Simulation summary

a mean-field microkinetic model on rev-vdW-DF2 (worse than guessing on published processes) predicts that thermal ALD of Ir on Ir(100) from IrCp(CO)2, then O2 (doses: 10 Pa for 2 s then 100 Pa for 10 s, with 5 s purges) (remark: this model missed its lab check; the precursor already loosens a ligand as it lands; the model has no sink for the precursor's carbon, so any that stays limits growth; no sign that the precursor is stable; rests on which adsorbates are assumed to crowd each other; the precursor may go on decomposing, so the real window may end far lower; the film may be impure; near this end, the outcome rests on a by-product's vapour pressure, which is very unsure; near this end, etching may be this functional's error) has a highest temperature of the ALD window (scanned from 50 to 400 °C) of 375 °C.

a mean-field microkinetic model on rev-vdW-DF2 (worse than guessing on published processes) gives thermal NiCp2/HI/H2 ALD of Ni on Ni(111) (doses: 10 Pa for 2 s then 100 Pa for 10 s then 100 Pa for 10 s, with 5 s purges) (remark: this model missed its lab check; the model has no sink for the precursor's carbon, so any that stays limits growth; no sign that the precursor is stable; rests on which adsorbates are assumed to crowd each other; the precursor may go on decomposing, so the real window may end far lower; the film may be impure; by-products leave only because the model's crowding weakens their binding) a highest temperature of the ALD window (scanned from 50 to 400 °C) of 375 °C.

a mean-field microkinetic model on rev-vdW-DF2 (worse than guessing on published processes) gives thermal ALD of TiN on N/Ti-terminated TiN(100) from Ti(C6H6)2, then N2H4 (doses: 10 Pa for 2 s then 100 Pa for 10 s, with 5 s purges) (remark: this model missed its lab check; the model lacks some of a nitride's states, so a lack of growth may be false; growth from the precursor alone may be false; the model has no sink for the precursor's carbon, so any that stays limits growth; no sign that the precursor is stable; the precursor may go on decomposing, so the real window may end far lower) a highest temperature of the ALD window (scanned from 50 to 400 °C) of 400 °C.